First-principles data

* Zn2Mg2S3Se [Pm], +1.6% uniaxial strain along [010]: r²SCAN longest distance from Se to its first shell of neighbours 2.557 Å, mean transverse strain -0.509 %
* ZnMg4S2Se3 [Imm2]: r²SCAN longest distance from Se to its first shell of neighbours 2.573 Å
* Au4Fr4Se3S [Imm2], at 4.5 GPa: r²SCAN longest distance from Se to its first shell of neighbours 2.425 Å, change in volume -17.25 %
* Hf3Se4Te2 [C2/m], -1.5% biaxial strain in the (100) plane: r2SCAN+D3(BJ) longest distance from Se to its first shell of neighbours 2.672 Å, strain normal to the (100) plane 1.228 %
* ordered PbSe0.6Te0.4 [Immm]: r²SCAN longest distance from Se to its first shell of neighbours 3.182 Å
* Cd2Hg2Se3Te [Pm], +1.5% biaxial strain in the (100) plane: r²SCAN longest distance from Se to its first shell of neighbours 2.730 Å, strain normal to the (100) plane -1.268 %
* Mg3SSe2 [Immm]: r²SCAN longest distance from Se to its first shell of neighbours 2.751 Å
* ordered Mg0.75Zn0.25Se [Amm2], -1% biaxial strain in the (010) plane: r²SCAN longest distance from Se to its first shell of neighbours 2.610 Å, strain normal to the (010) plane 1.062 %
* α-germanium(II) selenide [Pnma], -1% biaxial strain in the (001) plane: r2SCAN+rVV10 longest distance from Se to its first shell of neighbours 2.562 Å, strain normal to the (001) plane 1.262 %
* AgScBaS2Se [Cmcm], at 3 GPa: r²SCAN longest distance from Se to its first shell of neighbours 2.744 Å, change in volume -4.854 %
* CuNaSe [Cmcm], at 6 GPa: r²SCAN longest distance from Se to its first shell of neighbours 2.260 Å, change in volume -15.07 %
* TiHf2Se3S3 [P1]: r2SCAN+D3(BJ) longest distance from Se to its first shell of neighbours 2.666 Å
* Zn2CdSe3 [Imm2], at 1 GPa: r²SCAN longest distance from Se to its first shell of neighbours 2.637 Å, change in volume -1.584 %
* ZnMgCd4Se5Te [Cm], -1% biaxial strain in the (001) plane: HSE06 longest distance from Se to its first shell of neighbours 2.688 Å, strain normal to the (001) plane 1.080 %
* palladium diselenide (PdSe2) [P2_1/c], at 2 GPa: PBEsol longest distance from Se to its first shell of neighbours 2.512 Å, change in volume -4.536 %
* CdCu2SiSeTe3 [Cm], -2% uniaxial strain along [100]: HSE06 longest distance from Se to its first shell of neighbours 2.692 Å, mean transverse strain 0.613 %
* TiSn3Se8 [P2/m], +2.4% uniaxial strain along [100]: r2SCAN+D3(BJ) longest distance from Se to its first shell of neighbours 2.770 Å, mean transverse strain -0.804 %
* Cu2AgFrSe2 [C2/m], +2% biaxial strain in the (010) plane: r²SCAN longest distance from Se to its first shell of neighbours 2.544 Å
* Be3HgS2Se2 [Pmm2]: r²SCAN longest distance from Se to its first shell of neighbours 2.248 Å
* ordered MgS0.2Se0.8 [Immm]: r²SCAN longest distance from Se to its first shell of neighbours 2.753 Å
* GeAsSe [Pnna], +3% biaxial strain in the (001) plane: r2SCAN+D3(BJ) longest distance from Se to its first shell of neighbours 2.393 Å, strain normal to the (001) plane -3.016 %
* CdAg2GeSeTe3 [Cm], +1% uniaxial strain along [100]: r²SCAN longest distance from Se to its first shell of neighbours 2.747 Å, mean transverse strain -0.353 %
* Mo2SSe2Te [Pm], -2% biaxial strain in the (001) plane: HSE06+D3 longest distance from Se to its first shell of neighbours 2.504 Å, strain normal to the (001) plane 1.176 %
* HgAg2SiSe3Te [Cm], +1.5% biaxial strain in the (001) plane: r²SCAN longest distance from Se to its first shell of neighbours 2.804 Å, strain normal to the (001) plane -2.074 %
* ScGeSe3 [Cmc2_1], +0.5% biaxial strain in the (010) plane: r2SCAN+rVV10 longest distance from Se to its first shell of neighbours 3.044 Å, strain normal to the (010) plane -0.391 %
* AlInSe3 [C2/m], at 6 GPa: r2SCAN+D3(BJ) longest distance from Se to its first shell of neighbours 2.739 Å, change in volume -12.90 %
* Cd2Mg2S3Se [Pmm2]: r²SCAN longest distance from Se to its first shell of neighbours 2.633 Å
* Cu2ZnSiSSe3 [Cm], +1.6% biaxial strain in the (001) plane: HSE06 longest distance from Se to its first shell of neighbours 2.525 Å, strain normal to the (001) plane -1.877 %
* monoclinic gallium sesquiselenide, +3% biaxial strain in the (010) plane: r²SCAN longest distance from Se to its first shell of neighbours 2.508 Å, strain normal to the (010) plane -1.390 %
* Sn3Pb3Se2Te4 [C2/m], -1.5% biaxial strain in the (010) plane: r²SCAN longest distance from Se to its first shell of neighbours 3.195 Å, strain normal to the (010) plane 0.934 %
* monoclinic indium(II) selenide: r2SCAN+D3(BJ) longest distance from Se to its first shell of neighbours 2.685 Å
* nickel phosphorus triselenide (NiPSe3) [C2/m], +3.6% biaxial strain in the (001) plane: r2SCAN+rVV10 (remark: not the ground state) longest distance from Se to its first shell of neighbours 2.236 Å, strain normal to the (001) plane -1.629 %